{"formula": "tetragonal TlSe", "xc": "r²SCAN+rVV10, for its lowest face", "surface energy [J/m²]": 0.33, "ionisation energy (IE) for this crystal face [eV]": 4.51}
{"formula": "Ga3Sc4Si", "sg": "Pmm2", "xc": "r²SCAN, for its lowest face", "surface energy [J/m²]": 1.01, "workfunction ϕ [eV]": 3.21}
{"formula": "ZnBa4", "sg": "I4/mmm", "xc": "r²SCAN+rVV10, for its lowest face", "surface energy [J/m²]": 0.36, "workfunction ϕ [eV]": 2.58}
{"formula": "VTa2C3", "sg": "C2/m", "xc": "r²SCAN, for its lowest face", "surface energy [J/m²]": 1.57, "workfunction ϕ [eV]": 3.78}